Task: estimate the HSE06 hybrid DFT result for an N atom (bonded to 4 Ga at 1.88 to 2.10 Å; 2.5 Å from the defect's centre; 3.6 Å into the GaN from the interface at the Ga face (0001) of GaN) at a Ga vacancy (charge -3; 6.1 Å into the GaN from the interface at the Ga face (0001) of GaN) in a stack of Al2O3/GaN(0001) interface (remark: one small model of the interface; the glass has partly ordered).
Answer: intrinsic-atomic-orbital (IAO) charge of N (ground state) -0.91 e

Q: What does HSE06 hybrid DFT give for an N atom (bonded to 3 Ga at 1.93 to 1.95 Å and 1 Ge at 2.03 Å; bonded to the added Ge; 1.6 Å into the GaN from the interface at the Ga face (0001) of GaN) at a Ga dangling bond (backed by three N) with Ge in place of the Ga (charge 0; 0.6 Å into the GaN from the interface at the Ga face (0001) of GaN) in a stack of Al2SiO5/GaN(0001) interface (remark: one small model of the interface)?
A: The intrinsic-atomic-orbital (IAO) charge of N (ground state) is -0.85 e.